First-principles data

When a Zn atom (bonded to 4 O at 1.88 to 2.07 Å) in amorphous phase of InGaZnO₄ (270 K/ps quench) (defect-free, quenched sample 4) is calculated with HSE06 on r2SCAN geometries (remark: such values missed their lab check; a learned potential made the glass), the quadrupole coupling C_Q of ⁶⁷Zn is -26.4 MHz.
When a Zn atom (bonded to 6 O; to 5 O without the defect; 3.70 Å from the defect) at interstitial H (charge -1; as H on metal; nearest metals Zn at 1.6 Å, Zn at 1.8 Å, Zn at 2.8 Å, Zn at 3.2 Å and Ga at 3.3 Å) in amorphous GaZnO_x (Ga/Zn = 1/2) is calculated with HSE06 on r2SCAN geometries (remark: such values missed their lab check; a learned potential made the glass; usually not the lowest form at this charge; includes a lasting rearrangement of the glass; the sign means little, as η is near 1), the quadrupole coupling C_Q of ⁶⁷Zn is 13.2 MHz.